Calculated properties

Formula & Case & Theory & Remark & IAO-derived net atomic charge q(Hf) in the ground state [e] \\
\hline
orthorhombic Hf0.5Zr0.5O2(100) on amorphous SiO2 & Hf atom (bonded to 6 O at 1.99 to 2.31 Å; 5.5 Å from the defect's centre; 1.4 Å into the orthorhombic Hf0.5Zr0.5O2 from the interface) at an O vacancy with added 2 H (charge +4; 0.4 Å into the amorphous SiO2 from the interface) in a stack & hybrid DFT (HSE06) & one small model of the interface; the alloy is an ordered stand-in; the passivant doesn't stay bonded at the defect & 1.59 \\
HfO₂ on SiO₂/Si(110) & Hf atom (bonded to 5 O at 2.03 to 2.23 Å and 1 Si at 3.13 Å; 1.9 Å from the defect's centre; 0.4 Å into the amorphous SiO2 from the SiO2/HfO2 interface nearest the channel's upper face) at an O vacancy (charge 0; 2.2 Å into the amorphous SiO2 from the SiO2/HfO2 interface nearest the channel's upper face) in a stack & hybrid DFT (HSE06) & one small model of the interface & 1.61 \\
a-HfO₂/1L-WSe₂ heterostructure & Hf atom (bonded to 7 O at 2.05 to 2.50 Å and 1 Cl at 2.38 Å; bonded to the added Cl; 2.8 Å into the amorphous HfO2 from the interface) at an O dangling bond (backed by one Hf) with Cl in place of the O (charge 0; 1.2 Å into the amorphous HfO2 from the interface) in a stack & HSE06 on HSE06+D3(BJ) geometries & one small model of the interface & 1.48 \\